crystal & space group & case & observed & functional & result \\
\hline
triclinic Hf3 N2 O4 Sr1 & P1 & - & - & hybrid DFT (HSE06) & computed VBM–CBM gap 4.9 eV \\
monoclinic K4 O4 Te1 W1 & Pm & - & - & r²SCAN+rVV10 & net spin moment 0.0 Bohr magnetons per atom \\
tetragonal Co1 F3 He1 & P4/mbm & transition: Néel & - & r²SCAN+U fit to orders, mean field & Néel temperature in the mean-field approximation from a fit to the energies of magnetic configurations 809 K \\
hexagonal iron vanadium nitride FeVN$_2$ & P6$_3$/mmc & - & - & DFT (r2SCAN) & density 6.56 g/cm3; E$_{hull}$ (compound itself excluded from the hull) 93 meV atom⁻¹; cohesive energy 5.39 eV/atom; density of states at the Fermi energy 0.36 per eV per atom \\
CaCu5-type LaCo$_5$ & - & - & saturation moment per atom = 1.21 μB & DFT-PBE & net spin moment 1.2 Bohr magnetons per atom \\
monoclinic chromium tungsten chloride CrWCl$_6$ & Cm & - & - & DFT (r2SCAN) & cohesive energy 3.64 eV/atom \\
cubic vanadium hydride V$_4$H$_7$ & P$\bar{4}$3m & - & - & DFT (r2SCAN) & density 4.90 g/cm3; E$_{hull}$ (compound itself excluded from the hull) 54 meV atom⁻¹; cohesive energy 3.41 eV/atom; density of states at the Fermi energy 0.41 per eV per atom \\
cubic Li$_9$Mg$_3$Ir$_4$ intermetallic & Pm$\bar{3}$m & - & - & DFT (r2SCAN) & E$_f$ 0.0 eV/atom \\
tetragonal magnesium gold antimonide MgAu$_8$Sb & P4/m & - & - & r²SCAN+rVV10 & cell volume per atom 18 Å3/atom \\
cubic LuPt intermetallic & Pm$\bar{3}$m & - & - & DFT (r2SCAN) & density 15.57 g/cm3; E$_{hull}$ (compound itself excluded from the hull) 46 meV atom⁻¹; cohesive energy 6.34 eV/atom; density of states at the Fermi energy 0.48 per eV per atom \\
monoclinic Br1 Cd1 S2 Sb1 & C2/m & - & - & DFT (r2SCAN) & computed minimum direct band gap 1.88 eV \\
cubic RbClO4 & F-43m & - & - & DD-r²SCANH with spin-orbit coupling & computed VBM–CBM gap 10.5 eV \\